At the r²SCAN+rVV10 level, InZnCl3 in P1 shows a volume of 26.4 Å³/atom.

According to r²SCAN, Au4PdTa in C2/m has a volume of 16.8 Å³/atom.

At the r²SCAN+rVV10 level, NbSeS in P6_3mc shows a volume of 20.9 Å³/atom.

According to r²SCAN+rVV10, ULi2K2Se4 in C2/m has a volume of 25.9 Å³/atom.